First-principles data

formula & space group & case & functional & result \\
\hline
Sn$_{4}$AuPt$_{3}$La$_{2}$ & No. 115 & 119Sn Mössbauer spectrum & r²SCAN & mean isomer shift δ with respect to CaSnO$_{3}$ or SnO$_{2}$ 1.61 mm/s \\
Ga$_{2}$CoTa$_{3}$C & No. 227 & - & r²SCAN & E$_{form}$ -0.54 eV per atom \\
C7H12AlBCl6N2 & P21 & - & r²SCAN+rVV10 shifted to the HSE06 gap & static refractive index n(0) 1.69; high-frequency relative permittivity 2.87; optical constant n at 589 nm 1.74; long-wavelength refractive-index anisotropy 0.076; 589 nm birefringence 0.096; Abbe coefficient 20 \\
AlGaNiFe & No. 216 & - & r²SCAN & bare Drude plasma energy 3.65 eV; lowest plasmon energy ħω_pl 18.74 eV; quasi-static Q$_{LSPR}$ (−ε$_{1}$/ε$_{2}$) at 633 nm 0.21; solar absorptance at zero transmittance 45 %; daylight transmittance of a 10 nm film 27 %; average interband ε₂ between 800 and 2500 nm 28 \\